DFT results

formula  space group  theory  result
Lu3TlC  Pm-3m  TM  electronic density of states near the Fermi level (within about 0.4 eV) 0.229 states/eV per atom
Cu8GaSiGe  Imm2  DFT (PBEsol)  electronic density of states near the Fermi level (within about 0.4 eV) 0.270 states/eV per atom; mixing energy relative to Cu8GaGe2 and Cu8GaSi2 in the Immm structure -0.034 meV/atom